{"compound": "gaseous BCl2(NMe2)", "system": "name: dichloro(dimethylamino)borane", "method": "B2GP-PLYP-D3(BJ)//ωB97X-D3(BJ)", "remark": "not checked against measurements", "adiabatic ionisation energy [eV]": 9.12}
{"compound": "gaseous SF3Br", "system": "name: bromotrifluorosulfur", "method": "B2GP-PLYP-D3(BJ)//ωB97X-D3(BJ)", "adiabatic ionisation energy [eV]": 9.65}
{"compound": "gaseous AlMeI", "system": "name: iodo(methyl)aluminium", "method": "CCSD(T)//ωB97X-D3(BJ)", "adiabatic ionisation energy [eV]": 6.69}
{"compound": "gaseous AsH2Cl", "system": "name: chloroarsine", "method": "ωB97M-V//ωB97X-D3(BJ)", "remark": "not checked against measurements", "adiabatic ionisation energy [eV]": 9.82, "AEA [eV]": 0.87, "vertical detachment energy of the anion [eV]": 2.37}
{"compound": "gaseous NiCl2(OMe2)", "system": "name: dichloro(dimethyl ether)nickel", "method": "B2GP-PLYP-D3(BJ)//ωB97X-D3(BJ)", "remark": "not checked against measurements; a ground state's spin is unsure", "adiabatic ionisation energy [eV]": 9.81}
{"compound": "gaseous PhCHO", "system": "name: benzaldehyde", "method": "r²SCAN-D4//ωB97X-D3(BJ)", "adiabatic ionisation energy [eV]": 9.18}
{"compound": "gaseous ZnMe(CH2Ph)", "system": "name: (benzyl)(methyl)zinc", "method": "B2GP-PLYP-D3(BJ)//ωB97X-D3(BJ)", "remark": "not checked against measurements", "adiabatic ionisation energy [eV]": 7.65}
{"compound": "gaseous PCl(OiPr)", "system": "name: chloro(isopropoxo)phosphorus", "method": "ωB97M-V//ωB97X-D3(BJ)", "remark": "not checked against measurements", "adiabatic ionisation energy [eV]": 7.12}
{"compound": "gaseous MnO2F", "system": "name: fluorodioxomanganese", "method": "ωB97M-V//ωB97X-D3(BJ)", "remark": "not checked against measurements; unsure, as CCSD(T) disagrees; a ground state's spin is unsure; spin-contaminated", "ionization energy (adiabatic, cation rearranged) [eV]": 9.30}
{"compound": "gaseous ReO2H", "system": "name: hydridodioxorhenium", "method": "PBE0-D3(BJ)//ωB97X-D3(BJ)", "remark": "not checked against measurements; a ground state's spin is unsure", "adiabatic ionisation energy [eV]": 9.40, "EA (vertical) [eV]": 2.35, "AEA [eV]": 2.42}
{"compound": "gaseous Mn(OAc)2", "system": "name: bis(acetato)manganese", "method": "B2GP-PLYP-D3(BJ)//ωB97X-D3(BJ)", "remark": "not checked against measurements", "adiabatic ionisation energy [eV]": 8.24}
{"compound": "gaseous InH(NiPr2)", "system": "name: (diisopropylamido)hydridoindium", "method": "ωB97M-V//ωB97X-D3(BJ)", "remark": "not checked against measurements", "adiabatic ionisation energy [eV]": 5.82}